Computed values

1. tetragonal Li2MnF6 (lithium hexafluoromanganate(IV)) in P4_2/mnm, biaxially strained by -1.6% in the (001) plane: RPBE hole eff. mass (directional harmonic avg.) 6.088 mₑ, largest atomic spin magnetic moment 2.642 Bohr magnetons
2. bcc niobium: PBE density of states within about 0.2 eV of the Fermi energy 1.526 states/eV per atom, mean Fermi velocity ⟨vF⟩ 5.570 10⁵ m/s
3. monoclinic RbK5I6 in C2/m: PBEsol average I-site bond length (6 nearest neighbors) 3.523 Å
4. monoclinic W7Mo in C2/m, biaxially strained by +0.5% in the (001) plane: GFN1-xTB (tight binding) mean atomic volume 17 Å^3/atom